First-principles data

Ba2CuTaTe5 (space group Pm, #6) was studied in r²SCAN (remark: the magnetic order is undecided), where its largest atomic moment equals 0.30 μB, its magnetisation equals 0.00 T, its size of the spin polarisation at Fermi level equals 0.00 % and its lead of parallel spins over the best other order equals -2 meV per magnetic atom.

Within r2SCAN+rVV10, the (121) surface plane of AsF5 (arsenic pentafluoride) (space group I4/m, #87) is found to have an ionization energy of 10.28 eV.